Task: estimate the HSE06-D3(BJ)//r2SCAN+rVV10 result for the reaction Ga* + 3 F* + 2 NMe3(g) → Ga vacancy + GaF3(NMe3)2(g) at a top Ga atom (originally bonded to 5 F) on GaF3(01-12) at its fivefold site (2.01 nm² cell) (remark: not checked against measurements).
Answer: energy of the overall reaction per atom removed 1.38 eV

Task: estimate the HSE06-D3(BJ)//r2SCAN+rVV10 result for the reaction Zr* + 4 F* + SiH4(g) → Zr vacancy + ZrHF3(g) + SiH3F(g) at a top Zr atom (originally bonded to 6 F) on amorphous ZrF4 (surface area of 1.39 nm² per cell) (remark: r2SCAN+rVV10 missed its lab check on which materials etch; one site of one small amorphous model).
Answer: energy of the overall reaction per atom removed 3.80 eV

Q: What does RPBE//r2SCAN+rVV10 give for the reaction Zr* + 4 F* + 3 CH3SH(g) → Zr vacancy + ZrF(SCH3)3(g) + 3 HF(g) at a top Zr atom (originally bonded to 6 F; already out on the surface, 6.4 Å from its lattice site) on fluorine-terminated m-ZrO2(-111) with a F surface density of 18.0 nm⁻² (surface: rebuilt, cell area: 1.33 nm²) (remark: r2SCAN+rVV10 missed its lab check on which materials etch; the surface has many rebuilt forms, and lower ones may exist; the surface is metastable, as it has a lower form)?
A: The energy of the overall reaction per atom removed is 3.87 eV.

Q: What does rev-vdW-DF2//r2SCAN+rVV10 give for the reaction Al* + 3 F* + 3 CF3COOH(g) → Al(CF3COO)3(g) + 3 HF(g) at the added Al atom (originally bonded to 5 F) on α-AlF3(01-12) with one extra AlF3 formula unit (surface area of 1.92 nm² per cell) (remark: r2SCAN+rVV10 missed its lab check on which materials etch)?
A: The energy of the overall reaction per atom removed is 2.97 eV.